DFT results

Q: What does r2SCAN meta-GGA give for Ti4GaSnN2 (P-6m2)?
A: The bulk modulus is 165 GPa.

Q: What does r2SCAN meta-GGA give for orthorhombic Ga₃Zn₂Y₂ (Cmcm, no. 63)?
A: The interband ε2 (0.5 eV) is 24, the interband ε2 (0.75 eV) is 25, the interband ε2 (1 eV) is 35, the interband ε2 (1.25 eV) is 31, the interband ε2 (1.5 eV) is 23 and the interband ε2 (2 eV) is 26.